First-principles data

compound & symmetry & case & method & remark & result \\
\hline
NiGa4Al & I4/mcm & - & r2SCAN+SOC & doubtful & DOS within ~0.4 eV of E_F 0.191 states/eV per atom \\
cubic GaCr4W & F-43m, cubic & - & WC & - & DOS within ~0.4 eV of E_F 0.716 states/eV per atom \\
hexagonal ZnAuNb4C2 & P-6m2, hexagonal & neutral Zn on the Au site, 32-atom supercell & r2SCAN-L & - & DOS within ~0.4 eV of E_F 0.489 states/eV per atom \\
orthorhombic Ni7Fe3Mn2 & F222, orthorhombic & Pt on the Ni site (site 3 of 5), 7.14% Pt doping & r2SCAN meta-GGA & - & DOS within ~0.4 eV of E_F 0.612 states/eV per atom; spin polarization ratio near the Fermi energy -52.51 %; total spin moment m_s of the cell 41.95 μ_B; maximum atom-resolved spin moment 3.632 μ_B \\